Simulation summary

r2SCAN+rVV10 run on Pa-3 RuTe2(110) on P42/mnm TiO2(110) finished: interface separation energy = 0.629 J m-2, shortest film–substrate distance = 2.00 angstrom, interface dipole = -0.175 eV
r2SCAN+rVV10 with HSE06 band edges run on Ar(111)/LuNbO₄(110) heterostructure, fit 3 finished: valence band offset (Ar relative to LuNbO₄) = -4.76 eV, conduction band offset (Ar relative to LuNbO₄) = 0.453 eV
r2SCAN+rVV10 with HSE06 band edges run on CaGe₂O₅(100)/SrIn₂P₂(0001) heterostructure finished: valence band offset (CaGe₂O₅ relative to SrIn₂P₂) = -3.04 eV, conduction band offset (CaGe₂O₅ relative to SrIn₂P₂) = 0.628 eV
r2SCAN+rVV10 with HSE06 band edges run on Fm-3m SnTe(110) on I4/mmm Cs2HgO2(001), fit 2 finished: valence band offset (SnTe relative to Cs₂HgO₂) = 2.32 eV, conduction band offset (SnTe relative to Cs₂HgO₂) = -0.835 eV